Calculated properties

* bare β-Si3N4(0001), surface Si atom (bonded to H and 3 N; 0.2 Å below the adsorbate-free surface's top heavy atom; Si-N 1.74 to 1.77 Å; one of 2 alike) beside reacted trisilylamine (split into H6NSi3 (on N and Si) and 3 × H (on Si)), coverage 0.67 per nm²: HSE06 ΔSCF on r2SCAN+rVV10 geometries (remark: its lab check passed, but had no case like this; the surface is metastable, as it has a lower form; other products may be lower) core-level Si 2p3/2 binding energy (from the vacuum level of the adsorbate-free surface, calibrated to one measured line) 106.97 eV, core-level Si 2p3/2 binding-energy shift (relative to the substrate's own line) 0.16 eV